DFT results

With GGA-PBEsol, we obtain for the Ruddlesden-Popper form of Sr4Ti3O10 ((001) film clamped to the lattice of LaNiO3, space group Cmce, the ideal Ruddlesden-Popper cell's axes a ≤ b) (remark: not checked against measurements; the Ruddlesden-Popper cell can't hold tilts that may lower it) an a-axis lattice constant of 3.796 Å, a unit-cell edge length b of 3.796 Å, a c-axis length of 28.584 Å, a V per formula unit of 205.90 Å3 and a mean interoctahedral B–X–B bond angle of 169.8 deg.
Calculations on (Sr, Si) co-doped layered hexagonal AlN with 8.33% Sr and 8.33% Si on the cation sites, layers held flat (stress-free, one quasi-random Al40Sr4Si4N48 cell) with DFT-LDA (remark: not checked against measurements) yield an a-axis lattice constant of 3.348 Å and a unit-cell parameter c of 4.206 Å.
Calculations on B1-phase AlN with Li occupying 4.17% and Si occupying 8.33% of cation sites (stress-free, one quasi-random Al42Si4Li2N48 cell) with GGA-PBEsol (remark: not checked against measurements) yield an a-axis lattice constant of 4.037 Å.
Calculations on B1-phase GaN with Be occupying 12.5% and Si occupying 12.5% of cation sites (stress-free, one quasi-random Ga36Be6Si6N48 cell) with r2SCAN meta-GGA (remark: not checked against measurements) yield an a-axis lattice constant of 4.174 Å.
With GGA-PBEsol, we obtain for (Mg, Si) co-doped layered hexagonal AlN with 8.33% Mg and 8.33% Si on the cation sites, layers held flat (clamped to the wurtzite phase's (0001) plane at -2% biaxial strain, one quasi-random Al40Mg4Si4N48 cell) (remark: not checked against measurements) an a-axis lattice constant of 3.056 Å and a unit-cell parameter c of 4.543 Å.
Calculations on SrZrO3 perovskite with 2 La on Sr sites and 1 strontium vacancy per 8 f.u. (lowest arrangement found, stress-free, space group Pm, pseudocubic axes a ≤ b ≤ c) with r2SCAN+rVV10 (remark: not checked against measurements) yield an a-axis lattice constant of 4.081 Å, a unit-cell edge length b of 4.082 Å, a c-axis length of 4.110 Å, a V per formula unit of 68.45 Å3, a mean interoctahedral B–X–B bond angle of 155.1 deg and a maximum deviation of the cell angles from 90° of 0.4 deg.
With r2SCAN+rVV10, we obtain for layered hexagonal (held flat) GaN with Zn on 16.7% of the cation sites and Si on 16.7% of the cation sites (clamped to the wurtzite phase's (0001) plane at +2% biaxial strain, one quasi-random Ga32Zn8Si8N48 cell) (remark: not checked against measurements) an a-axis lattice constant of 3.211 Å and a unit-cell parameter c of 4.821 Å.
With r2SCAN+rVV10, we obtain for (Na, Ta) co-substituted perovskite CaTiO3 (1 Na on Ca sites and 1 Ta on Ti sites per 8 formula units) (one quasi-random cell, stress-free, space group P1, pseudocubic axes a ≤ b ≤ c) (remark: not checked against measurements) an a-axis lattice constant of 3.814 Å, a unit-cell edge length b of 3.818 Å, a c-axis length of 3.829 Å and a V per formula unit of 55.75 Å3.
Calculations on B3-type Al0.67Sc0.33N with cation-site occupancies of 2.08% Mg and 2.08% Si (stress-free, one quasi-random Al30Sc16SiMgN48 cell) with r2SCAN+rVV10 (remark: not checked against measurements) yield an a-axis lattice constant of 4.533 Å.
Calculations on a (110)-oriented SrTiO3/SrSnO3 perovskite superlattice (1 and 1 cation planes in turn, stress-free, space group P21, pseudocubic axes a ≤ b) with GGA-PBEsol (remark: not checked against measurements) yield an a-axis lattice constant of 3.960 Å, a unit-cell edge length b of 3.962 Å, a c-axis length of 4.006 Å, a V per formula unit of 62.85 Å3, a mean interoctahedral B–X–B bond angle of 161.9 deg and a maximum deviation of the cell angles from 90° of 0.2 deg.
With GGA-PBEsol, we obtain for B1-phase Zn0.67Mg0.33O with La occupying 12.5% of the cation sites and 6.25% of the cation sites vacant for charge compensation (stress-free, one quasi-random Zn23Mg16La6O48 cell) (remark: not checked against measurements) an a-axis lattice constant of 4.416 Å.
Calculations on layered hexagonal (held flat) AlN with Zn on 16.7% of the cation sites and Ti on 16.7% of the cation sites (clamped to the wurtzite phase's (0001) plane at +2% biaxial strain, one quasi-random Al32Zn8Ti8N48 cell) with DFT-LDA (remark: not checked against measurements) yield an a-axis lattice constant of 3.205 Å and a unit-cell parameter c of 4.355 Å.
Calculations on B3-type AlN with cation-site occupancies of 12.5% In and 12.5% Y (stress-free, one quasi-random Al36In6Y6N48 cell) with r2SCAN meta-GGA (remark: not checked against measurements) yield an a-axis lattice constant of 4.555 Å.
Calculations on the polar orthorhombic Pca21 phase of HfO2 codoped with nitrogen on 1.56% and hydrogen on 1.56% of the anion sites (stress-free, Hf32O62NH cell) with GGA-PBEsol (remark: not checked against measurements) yield an a-axis lattice constant of 5.225 Å, a cell parameter b of 5.017 Å and a unit-cell parameter c of 5.048 Å.
Calculations on sphalerite-structure ZnS:Cd (33.3 at.% of cations) (stress-free, one quasi-random Zn32Cd16S48 cell) with DFT-LDA (remark: not checked against measurements) yield an a-axis lattice constant of 5.446 Å.
Calculations on zinc blende Al0.67Sc0.33N with Hf on 2.08% of the cation sites and C on 2.08% of the anion sites (stress-free, one quasi-random Al31Sc16HfCN47 cell) with r2SCAN+rVV10 (remark: not checked against measurements) yield an a-axis lattice constant of 4.547 Å.